crystal; space group; method; in-plane strain for the best simple symmetry-conserving match to the cobalt (0001) substrate [%]
Mn-Ni-Zn-Sn compound Mn₆NiZnSn; P3m1, #156; r2SCAN meta-GGA; 2.3